Calculated properties

compound  space group  theory  average nearest-neighbor distance around Mg (CN = 2) [Å]
Hg$_{2}$MgO$_{3}$  P1, #1  r2SCAN+D3(BJ)  2.034